Within PBEsol, monoclinic As3Mo2P (space group Cm) is found to have a net moment of 0.00 μB per atom.
Within r2SCAN, LaPdHg (space group P-62m) is found to have a net moment of 0.00 μB per atom.
Within r2SCAN, hexagonal Rh3Sc5 (space group P63/mcm) (remark: the magnetic order is undecided) is found to have a net moment of 0.00 μB per atom.
tetragonal Sn3Te (space group P4/mmm) was studied in r2SCAN+rVV10, where its net moment equals 0.00 μB per atom.
Within HSEsol, chalcopyrite MgP2Si (space group I-42d) is found to have a net moment of 0.00 μB per atom.
triclinic CaFeLaO6Sb (space group P1) was studied in r2SCAN+U, where its net moment equals 0.00 μB per atom.
Within r2SCAN, monoclinic Nb2O3 (space group C2/c) is found to have a net moment of 0.00 μB per atom.
Within r2SCAN+rVV10, struvite-type TlMgAsO4·6H2O is found to have a net moment of 0.00 μB per atom.
L21 Cu2InTb was studied in r2SCAN+rVV10 (remark: 4f moments left out), where its net moment equals 0.00 μB per atom.
rhombohedral GeMg3N3 (space group R-3) was studied in r2SCAN, where its net moment equals 0.00 μB per atom.
Within r2SCAN+rVV10, rhombohedral InNi3Se2Sn (space group R-3m) is found to have a net moment of 0.00 μB per atom.
Within r2SCAN, hexagonal Mg2RhSi (space group P63/mmc) is found to have a net moment of 0.00 μB per atom.
tetragonal ReSc2Si2 (space group P4/mbm) was studied in r2SCAN, where its net moment equals 0.00 μB per atom.
Within r2SCAN+rVV10, rocksalt BiY (space group Fm-3m) is found to have a net moment of 0.00 μB per atom.
Within r2SCAN, rhombohedral Al6Ti7 (space group R-3m) is found to have a net moment of 0.03 μB per atom.
Within r2SCANh, orthorhombic O5RaTi2 (space group Pnma) is found to have a net moment of 0.00 μB per atom.
monoclinic Ir4La3Mg7 (space group C2/m) was studied in r2SCAN, where its net moment equals 0.00 μB per atom.
tetragonal Bi4InLa2 (space group P-4m2) was studied in r2SCAN+rVV10, where its net moment equals 0.00 μB per atom.
rhombohedral Cd2HgO3 (space group R-3m) was studied in HSE06, where its net moment equals 0.00 μB per atom.
Within r2SCAN, tetragonal CoGeLa (space group P4/nmm) is found to have a net moment of 0.00 μB per atom.
Within PBEsol, orthorhombic AlCo5Sc12 (space group Immm) is found to have a net moment of 0.00 μB per atom.
monoclinic BrHOPb (space group C2/m) was studied in r2SCAN+rVV10, where its net moment equals 0.00 μB per atom.
Within r2SCAN, orthorhombic CoSi2Tm3 (space group Pnma) (remark: 4f moments left out) is found to have a net moment of 0.03 μB per atom.
Within r2SCAN+rVV10, rhombohedral AlCdSbTe (space group R3m) is found to have a net moment of 0.00 μB per atom.